compound  symmetry  case  method  result
intermetallic SrRhSn(100)  P4/nmm  13.4 Å slab  DFT-r2SCAN  N(E) within ~0.2 eV of E_F 0.599 states/eV per atom
intermetallic TiNbMo6  Amm2  neutral titanium-on-niobium antisite, 32-atom simulation cell  HISS  N(E) within ~0.4 eV of E_F 0.581 states/eV per atom